Al2CuAsS2 [I-4m2] / MS2 / calculated bandgap: 1.19 eV
ZnHg4Se4Te [Imm2] / PBEsol (remark: without LO-TO splitting) / highest-frequency Γ mode without LO–TO splitting: 189 cm⁻¹